Ag$_{8}$In$_{8}$Te$_{7}$Se$_{8}$Cl [C2]
functional: HSEsol
computed band gap: 0.00 eV

PbGe$_{4}$Te$_{4}$Se [R3m]
functional: HSE06
computed band gap: 0.91 eV

Zn$_{3}$InAlO$_{6}$ (zinc indium aluminum oxide) [R3m]
functional: HSE06
computed band gap: 3.10 eV

In$_{2}$O(PO$_{4}$) [P$\bar{1}$]
functional: HSEsol
computed band gap: 3.47 eV

CsPr(CO$_{3}$)$_{2}$ [P$\bar{1}$]
functional: HSE06
remark: 4f levels left out
computed band gap: 6.50 eV

bismuthinite (bismuth trisulfide), start: r²SCAN
functional: GW (G0W0 from r2SCAN)
computed band gap: 1.98 eV
lab value: band gap 1.3 eV (298 K)

NaAg$_{2}$CuTe$_{2}$ (sodium silver copper telluride) [C2/m]
functional: DD-r2SCANH with spin-orbit coupling
computed band gap: 1.14 eV

Pr$_{17}$Dy$_{6}$LuO$_{36}$ (praseodymium dysprosium lutetium oxide) [P1]
functional: HSE06
remark: 4f levels left out
computed band gap: 5.36 eV

MgTeO$_{4}$ [P2$_{1}$/c]
functional: DD-RSH-CAM with spin-orbit coupling
computed band gap: 5.02 eV

ullmannite-type BiIrSe
functional: HSE06
computed band gap: 1.18 eV

Ce$_{2}$SbTe [P4/mmm]
functional: r2SCAN+rVV10
computed band gap: 0.00 eV

Cu2ZnSiTe2Se2 [C2]
functional: HSE06
computed band gap: 1.47 eV

PtSnS [Pca21]
functional: HSE06
computed band gap: 1.02 eV

B2 ScRu
functional: PBEsol
computed band gap: 0.00 eV

trigonal LN
functional: DD-r2SCANH with spin-orbit coupling
computed band gap: 5.68 eV
lab value: optical gap 3.9 eV (single crystal, 298 K, approximate, absorption edge near 320 nm, undoped, unreduced)

strontium trisulfide [Aea2]
functional: HSE06
computed band gap: 2.07 eV